Calculated properties

DFT-r2SCAN run on BeP (space group No. 12) finished: nearest neighbours (Be–P) = 2.17 Å
DFT-r2SCAN run on Ta4Fe7Ge6 (space group No. 229) finished: nearest neighbours (Fe–Ge) = 2.40 Å, nearest neighbours (Ta–Fe) = 2.75 Å
DFT-r2SCAN run on LaCu3Si (space group No. 107) finished: nearest neighbours (Cu–Si) = 2.36 Å, nearest neighbours (La–Cu) = 3.14 Å
r2SCAN+rVV10 run on Li2TlPSe4 (space group I-42m) finished: nearest neighbours (P–Se) = 2.21 Å, nearest neighbours (Li–Se) = 2.63 Å, nearest neighbours (Tl–Se) = 3.25 Å
DFT-r2SCAN run on LiSr2Si3 (space group No. 70) finished: nearest neighbours (Si–Si) = 2.37 Å, nearest neighbours (Li–Si) = 2.55 Å, nearest neighbours (Sr–Si) = 3.24 Å
r2SCAN+rVV10 run on BaTlBi (space group P3m1) finished: nearest neighbours (Tl–Bi) = 3.16 Å, nearest neighbours (Ba–Tl) = 3.44 Å
r2SCAN+rVV10 run on SrMg3Br8 (space group No. 166) finished: nearest neighbours (Mg–Br) = 2.69 Å, nearest neighbours (Sr–Br) = 2.96 Å
DFT-r2SCAN run on AgIn3 (space group No. 123) finished: nearest neighbours (Ag–In) = 3.01 Å, nearest neighbours (In–In) = 3.25 Å
r2SCAN+U+rVV10 run on Rb3AgMn2Br9 (space group No. 164) finished: nearest neighbours (Mn–Br) = 2.59 Å, nearest neighbours (Ag–Br) = 2.72 Å, nearest neighbours (Rb–Br) = 3.74 Å
DFT-r2SCAN run on MgCu4Sb2 (space group No. 136) finished: nearest neighbours (Cu–Cu) = 2.43 Å, nearest neighbours (Cu–Sb) = 2.65 Å, nearest neighbours (Mg–Cu) = 2.71 Å
DFT-r2SCAN run on Ag6AlSn (space group P4/mmm) finished: nearest neighbours (Ag–Ag) = 2.86 Å, nearest neighbours (Ag–Al) = 2.86 Å, nearest neighbours (Ag–Sn) = 2.92 Å
r2SCAN+rVV10 run on B4P2Br4 (space group P21/c) finished: nearest neighbours (B–B) = 1.68 Å, nearest neighbours (B–Br) = 1.91 Å, nearest neighbours (B–P) = 1.99 Å
r2SCAN+rVV10 run on Ba2NiSbN (space group No. 123) finished: nearest neighbours (Ni–N) = 1.76 Å, nearest neighbours (Ba–N) = 3.01 Å, nearest neighbours (Ba–Sb) = 3.49 Å
DFT-r2SCAN run on LiSbTe3O12 (space group No. 3) finished: nearest neighbours (Te–O) = 1.89 Å, nearest neighbours (Li–O) = 1.96 Å, nearest neighbours (Sb–O) = 1.99 Å
DFT-r2SCAN run on Th2Ni17-type Y2Zn17 finished: nearest neighbours (Zn–Zn) = 2.51 Å, nearest neighbours (Y–Zn) = 3.04 Å
DFT-r2SCAN run on Cr5P3 (space group P63/mcm) finished: nearest neighbours (Cr–P) = 2.30 Å
DFT-r2SCAN run on BaPd2F8 (space group No. 12) finished: nearest neighbours (Pd–F) = 1.92 Å, nearest neighbours (Ba–F) = 2.61 Å
DFT-r2SCAN run on CoNi (space group No. 166) finished: nearest neighbours (Co–Co) = 2.45 Å, nearest neighbours (Ni–Ni) = 2.46 Å
r2SCAN+U+rVV10 run on Rb2VI5Br (space group No. 42) finished: nearest neighbours (V–Br) = 2.41 Å, nearest neighbours (V–I) = 2.77 Å, nearest neighbours (Rb–I) = 3.77 Å
DFT-r2SCAN run on YV6Sn2Ge4 (space group No. 191) finished: nearest neighbours (V–Ge) = 2.63 Å, nearest neighbours (Sn–Sn) = 2.77 Å, nearest neighbours (Y–Sn) = 2.91 Å
DFT-r2SCAN run on Cu2HfTeSeS (space group No. 12) finished: nearest neighbours (Cu–S) = 2.31 Å, nearest neighbours (Hf–S) = 2.40 Å, nearest neighbours (Cu–Se) = 2.49 Å, nearest neighbours (Cu–Te) = 2.56 Å
DFT-r2SCAN run on SrAlF5 (space group C2/c) finished: nearest neighbours (Al–F) = 1.75 Å, nearest neighbours (Sr–F) = 2.37 Å
DFT-r2SCAN run on Ni2CoSb (space group No. 123) finished: nearest neighbours (Co–Sb) = 2.60 Å, nearest neighbours (Ni–Ni) = 2.60 Å
r2SCAN+rVV10 run on SrMg3Cl8 (space group R-3m) finished: nearest neighbours (Mg–Cl) = 2.50 Å, nearest neighbours (Sr–Cl) = 2.88 Å
DFT-r2SCAN run on TaCoP (space group No. 11) finished: nearest neighbours (Co–P) = 2.23 Å, nearest neighbours (Ta–P) = 2.41 Å
DFT-r2SCAN run on ScPt2ZnGa2 (space group No. 164) finished: nearest neighbours (Pt–Ga) = 2.50 Å, nearest neighbours (Zn–Ga) = 2.85 Å, nearest neighbours (Sc–Pt) = 2.96 Å
DFT-r2SCAN run on VRhIrGa (space group No. 119) finished: nearest neighbours (Rh–Ga) = 2.64 Å, nearest neighbours (V–Ir) = 2.64 Å, nearest neighbours (V–Rh) = 2.64 Å
DFT-r2SCAN run on Nb2Co2InBi (space group No. 122) finished: nearest neighbours (Nb–Co) = 2.56 Å, nearest neighbours (Co–Bi) = 2.59 Å, nearest neighbours (Co–In) = 2.60 Å
r2SCAN+U run on TaWO4 (space group Cmmm) finished: nearest neighbours (Ta–O) = 1.96 Å, nearest neighbours (W–O) = 2.12 Å
DFT-r2SCAN run on L12 PtCu3 finished: nearest neighbours (Pt–Cu) = 2.61 Å
r2SCAN+rVV10 run on CsAgPuCl5 (space group C2/c) finished: nearest neighbours (Ag–Cl) = 2.58 Å, nearest neighbours (Pu–Cl) = 2.70 Å, nearest neighbours (Cs–Cl) = 3.39 Å
DFT-r2SCAN run on NaPrGeS4 (space group No. 11) finished: nearest neighbours (Ge–S) = 2.17 Å, nearest neighbours (Pr–S) = 2.85 Å, nearest neighbours (Na–S) = 2.91 Å